DFT results

Co3IrGe4 [Pm, monoclinic] was studied in RPA@r²SCAN, where its CoGe–IrGe mixing energy (Pnma endmembers as reference) equals -7.497 meV per atom.